{"compound": "WMo", "space_group": "R-3m, No. 166", "method": "RPBE", "density of states within about 0.2 eV of the Fermi level [states/eV per atom]": 0.787}
{"compound": "Co2AlGa", "space_group": "Fm-3m", "method": "DFT-LDA", "density of states within about 0.2 eV of the Fermi level [states/eV per atom]": 0.570, "mean Fermi velocity [10⁵ m/s]": 2.866}